compound; space group; case; method; remark; result
amorphous HfO2 with 6.7 OH per nm², after replacing 3.3 OH per nm² by Cl; -; reaction OH(surface) + 1/2 Cl2(g) → Cl(surface) + 1/2 O2(g) + 1/2 H2(g), 1.20 nm² cell; r²SCAN+rVV10; "not checked against measurements; a rebuilt layer, which a real surface needn't reach; one patch of a glass that a learned potential made"; mean reaction energy (from zero up to this coverage) 1.11 eV
the reaction SiI2N(C(CH3)(NCH3))(CH3)* → Me-amd* + SiI2* on Si-terminated CoSi2(111); -; Me-amd: N,N'-dimethylacetamidinate; harmonic transition-state theory on RPBE//rev-vdW-DF2; -; "log10 of the forward rate constant in s⁻¹ (200 °C) 4.9; log10 of the forward rate constant in s⁻¹ (300 °C) 6.2; log10 of the forward rate constant in s⁻¹ (400 °C) 7.2; log10 of the backward rate constant in s⁻¹ (300 °C, per site at unit coverages) 4.9"
Cu5/4H-SiC(0001):H (one H on each top-layer Si); -; unreacted adsorbed state; r²SCAN+rVV10; "this method missed its lab check; rests on an intact structure that is metastable against reacting with the surface; the flat form isn't level"; energy of the heaped or upright form less the flat-lying form -0.17 eV
reaction CCHC* → CHC* + C* on Ru(0001) precovered with 3.9 CN per nm²; -; A = 1.02 nm²; rev-vdW-DF2; "this method missed its lab check on clean surfaces' barriers; the layer rearranges into a higher form than its reference, and a lower one may exist"; activation barrier from the adsorbed reactant 1.14 eV
thermal atomic layer deposition of Mo on Mo(110) using MoO₂Cl₂, O₂ and NH₃, pulsed in that order; -; doses: 10 Pa for 2 s then 100 Pa for 10 s then 100 Pa for 10 s, with 5 s purges; a mean-field microkinetic model on RPBE//rev-vdW-DF2 (worse than guessing on published processes); "this model missed its lab check; saturation is unsure, as dense layers rebuild the surface; no growth of Mo, with solid Mo4O11 favoured; that may be false, as this functional puts deposition too far uphill"; "net Mo growth per cycle (100 °C) 0.00 atoms/nm²; net Mo growth per cycle (200 °C) 0.00 atoms/nm²; net Mo growth per cycle (300 °C) 0.00 atoms/nm²; net Mo growth per cycle (400 °C) 0.00 atoms/nm²"
amorphous InGaZnO4; -; "In atom (bonded to 6 O; 3.03 Å from the defect) at interstitial H (charge -1; as a hydroxyl; nearest metals Ga at 2.6 Å, Zn at 2.6 Å, Zn at 2.7 Å, In at 3.0 Å and Ga at 3.2 Å)"; r2SCAN meta-GGA; "not checked against measurements; a learned potential made the glass; it may ionize in a larger cell; metals trap two of the electrons, and in HSE06 such forms are almost never as stable as charge +1; includes a lasting rearrangement of the glass; without the cell's charged background, about 0.2 eV higher per unit of positive charge; with the core hole its sign may differ"; "initial-state In 1s binding-energy shift (relative to its element's mean in the defect-free film) -0.20 eV; initial-state In 1s binding-energy shift (relative to the same atom without the defect) -0.09 eV"
OH-terminated disordered RuO₂ layer on Ru(0001) at 3.8 OH/nm², modelling native ruthenium oxide; -; "MoCl5 adsorbed on a full inhibitor layer of bis(dimethylamino)dimethylsilane (bound by SiMe2(NMe2)2 + H* → SiC4H12N* + C2H7N; 1.9 per nm²), less one molecule per cell,, supercell area of 1.57 nm²"; transition-state theory on optB88-vdW//r²SCAN+rVV10; "not checked against measurements; its electronic state is in doubt; one patch of a glass that a learned potential made; with estimated vibrations"; "Arrhenius activation energy of molecular desorption (400 °C) 2.92 eV; log10 of the rate constant of molecular desorption in s⁻¹ (250 °C) -9.2; log10 of the rate constant of molecular desorption in s⁻¹ (400 °C) -2.9; log10 of the rate constant of molecular desorption in s⁻¹ (550 °C) 1.1"
gas-phase reaction SbH2(NiPr2) → SbH + HNiPr2; -; -; transition-state theory on ωB97M(2)//PBE0-D3(BJ); "not checked against measurements; the products need a change of spin"; "log10 of the high-pressure rate constant in s⁻¹ (200 °C) -5.0; log10 of the high-pressure rate constant in s⁻¹ (300 °C) -1.8; log10 of the high-pressure rate constant in s⁻¹ (400 °C) 0.5"
the gas-phase dissociative ionization e⁻ + HfMe2 → HfMe⁺ + CH3 + 2 e⁻; -; -; ωB97M-V//ωB97X-D3(BJ); "not checked against measurements; the spin-orbit correction may lower a closed shell slightly too much; spin-contaminated"; thermochemical threshold energy at 0 K 9.40 eV
Ir(CH₂CHCH)(CO)₃ adsorbed on the Al/Ir termination of IrAl(110); -; -; optB88-vdW//rev-vdW-DF2; the same calculation in rev-vdW-DF2 missed its lab check; formation energy (against Ir(s), CH4(g), H2O(g) and H2(g)) 6.64 eV
TiO₂ (amorphous); -; reaction Ti-O + NH3 → Ti-NH2 + H-O of one molecule with one Ti-O bond, TS for attack on Ti with 5 O ligands, at one bond of length 1.78 Å selected for a low transition state, leaving O attached to 2 Ti at 131° relative to the bond; r²SCAN+rVV10; "a learned potential made the glass; other bonds change too; the attacked bond doesn't fully break"; "imaginary wavenumber with the rest of the glass held still 841 cm-1; distance from the attacked Ti to the leaving O 1.94 Å; distance from the attacked Ti to the molecule's N 2.19 Å; distance from the molecule's N to the transferred H 1.41 Å; distance from the leaving O to the transferred H 1.12 Å"
nickel disilicide (NiSi₂); Fm3̄m; P at the Si position; RPBE; not checked against measurements; "relaxation volume 1.4 Å³; slope of the formation energy with tensile biaxial strain in the (001) plane -7 meV/%; slope of the formation energy with tensile strain under uniaxial stress along [100] -2 meV/%"
tungsten aluminum boride MAB phase; -; structure optimized with r2SCAN, axes chosen so that b > a > c; r²SCAN + Boltzmann transport with a constant relaxation time; "this method missed its lab check on Hall coefficients for a constant mean free path; a component's sign depends on the scattering that is assumed; so anisotropic that a polycrystal's value can lie far from the mean"; "ordinary weak-field Hall coefficient at 295 K (negative if electron-like) (field along a) -9.86 ×10⁻¹⁰ m³/C; ordinary weak-field Hall coefficient at 295 K (negative if electron-like) (field along b) -1.98 ×10⁻¹⁰ m³/C; ordinary weak-field Hall coefficient at 295 K (negative if electron-like) (field along c) -6.43 ×10⁻¹⁰ m³/C; ordinary weak-field Hall coefficient at 295 K (negative if electron-like) (averaged over directions) -6.09 ×10⁻¹⁰ m³/C"
In-Zn-O in the amorphous phase (In:Zn at. ratio 1:2); -; "In atom (neighbours O at 2.00, 2.03, 2.08 and 2.19 Å; nearest metal Zn at 2.82 Å; 2.39 Å from the defect) at an O vacancy (charge +2; the missing O was bonded to 4 In; nearest metals In at 2.4 Å, In at 2.4 Å, In at 2.5 Å, In at 2.7 Å and Zn at 3.0 Å)"; HSE06 on r²SCAN geometries; "such values missed their lab check, which had only other elements; a learned potential made the glass; the structure isn't a minimum in HSE06"; "quadrupole coupling C_Q of ¹¹⁵In 372 MHz; field-gradient asymmetry η 0.46"
β-Si₃N₄(101̄0) terminated with 4.5 NH₂ and 4.5 NH groups per nm²; -; reaction N-H* + HfCl4 → N-HfCl3* + HCl (first ligand exchange), surface supercell of 1.32 nm²; transition-state theory on r²SCAN+rVV10; "this method missed its lab check on barriers; the products lie above the transition state"; "log10 of the rate constant of crossing the barrier in s⁻¹ (from the adsorbed state, 100 °C) 5.4; log10 of the rate constant of crossing the barrier in s⁻¹ (from the adsorbed state, 200 °C) 6.9; log10 of the rate constant of crossing the barrier in s⁻¹ (from the adsorbed state, 300 °C) 7.9; log10 of the rate constant of crossing the barrier in s⁻¹ (from the adsorbed state, 400 °C) 8.5"
ZnEt2 adsorbed on amorphous SiO2 with 2.1 OSiMe3 and 2.1 OH per nm²; -; 0.69 intact molecules per nm²; rev-vdW-DF2//r²SCAN+rVV10; "not checked against measurements; one small patch, and a learned potential made the glass; the surface is metastable, as it has a lower form"; adsorption energy (negative if bound) -0.70 eV
fluorinated β-Ga2O3(010), with 11.6 F per nm²; -; reaction Ga(CH3)2* + F* → Ga vacancy + GaF(CH3)2(g) at a top Ga atom (originally bonded to 3 F and 2 O), 1.37 nm² cell; ωB97M-V//r²SCAN+rVV10; "not checked against measurements; a state may be metastable; the surface is metastable, as it has a lower form"; desorption energy of the etch product 3.18 eV
bare copper(111); -; tetraisopropoxohafnium adsorbed, supercell area of 1.48 nm²; RPBE//r²SCAN+rVV10; not checked against measurements; molecular adsorption energy (negative if bound) 1.20 eV
bond scission in a free Ru(C₂H₄)(CO)₂ molecule to form Ru(C₂H₄)(CO) and CO; -; -; PBE0-D3(BJ)//ωB97X-D3(BJ); "not checked against measurements; a ground state's spin is unsure"; bond dissociation energy at 0 K 2.03 eV
O vacancy near the interface of m-HfO₂(001) on a-SiO₂; -; 6.0 Å into the amorphous SiO2 from interface 1, total charge 0, reaction: Si-Si + H2 → Si-H + H-Si; r2SCAN meta-GGA; "one path at one site in one model; an end point may not be fully relaxed; the path dips below its start; the reactants have a lower arrangement; not checked against measurements"; "forward barrier 2.41 eV; reaction energy (final less initial state) -0.10 eV"
isolated slab with 8 metal-atom layers built from bulk ferroelectric Pca21 ZrO₂ in the (001) orientation; -; 1 O²⁻ relocated to the positive face from the negative face for every 53 Å², 1 by 2 surface cell, polar direction parallel to c; r²SCAN+rVV10; not checked against measurements; "mean cation Bader charge in cation layer 1 (counted from the polarization's positive face) 2.59 e; mean cation Bader charge in cation layer 2 (counted from the polarization's positive face) 2.67 e; mean cation Bader charge in cation layer 3 (counted from the polarization's positive face) 2.68 e; mean cation Bader charge in cation layer 4 (counted from the polarization's positive face) 2.68 e; mean cation Bader charge in cation layer 5 (counted from the polarization's positive face) 2.68 e; mean cation Bader charge in cation layer 6 (counted from the polarization's positive face) 2.68 e"
surface decomposition of TaBr₄* to TaBr₃* + Br* on the Al termination of Al₃Ta(110); -; -; r²SCAN+rVV10//rev-vdW-DF2; the same calculation in rev-vdW-DF2 missed its lab check; activation barrier from the adsorbed reactant 0.38 eV
the aqueous cleavage of the Si-N bond of Si(OH)3-NHSiH3 (a cluster model of silicon nitride) by HF2⁻ with NH4⁺; -; 3 further explicit waters, etchant at 1 mol/L, its parts already together, associative path; PBE0-D3(BJ)/SMD//B3LYP-D4; "this method missed its lab check; ωB97M-V's Si-N barriers are far below those from measured etch rates"; "Gibbs energy barrier at 25 °C (largest rise from the reactants or any minimum reached first) 52.5 kJ/mol; log10 of the Eyring rate per bond in s⁻¹ (25 °C, 1 mol/L of preassociated etchant) 3.6"
bare (110) face of RuAl; -; "O atom (in O3Ru; bonded to Ru) of reacted RuO4 (split into O2Ru (on Al and Ru) and 2 × O (on Al and Ru)), coverage = 1.00/nm2"; r²SCAN ΔSCF on r²SCAN+rVV10 geometries; "its lab check passed, but had no case like this; other products may be lower"; core-level O 1s binding energy (from the Fermi level, calibrated to one measured line) 529.20 eV